Computed values

Formula; Space group; Method; Result
GdAt2Br; C2/m; r2SCAN+rVV10; average spin moment ms per Gd site including the moments it induces 7 μB
Cl5 H1 Pu1; C2/c; r2SCAN+rVV10; "energy separation between the spin-up and spin-down valence band maxima 0.76 eV; onset of opposite-spin states above the bottom of the conduction band 1.28 eV"
CaAu2ZnGa; I-4m2; r²SCAN; "unscreened Drude plasma energy 6.33 eV; lowest bare plasma energy over all polarisations 5.50 eV; lowest plasmon frequency 11.10 eV; plasmonic quality factor −ε1/ε2 at 633 nm 1.2; solar absorptance αs (opaque) 25 %; visible light transmission (VLT) through a 10 nm film 31 %"
Cu1 Ga1 Mn1; P63/mmc; r²SCAN; "EFG Vzz (Mn) -2.08 ×10²¹ V/m²; asymmetry parameter of the electric field gradient at Mn 0.23; magnitude of e²qQ/h at the Mn site 16.6 MHz; maximum manganese nuclear quadrupole resonance (NQR) frequency 4.93 MHz; EFG Vzz (Cu) 3.07 ×10²¹ V/m²; asymmetry parameter of the electric field gradient at Cu 0.38"
ordered Hf0.75Zr0.25C; Pm-3m; r²SCAN; volume per atom 13 Å³/atom
Cu2 Si3 Y3; Cmcm; r²SCAN; volume per atom 20 Å³/atom
Pt2 Ti3 V3; R32; r²SCAN; "Ti 3d electron count per atom (filled states) 3.0; band center ε_3d − EF of occupied Ti states -1.70 eV; V 3d electron count per atom (filled states) 3.9; band center ε_3d − EF of occupied V states -1.47 eV; Pt 5d electron count per atom (filled states) 8.8; band center ε_5d − EF of occupied Pt states -4.44 eV"
Ir1 Ti2 Zn1; Cmcm; r²SCAN; "dNN(Ti–Zn) 2.67 Å; dNN(Ti–Ir) 2.69 Å"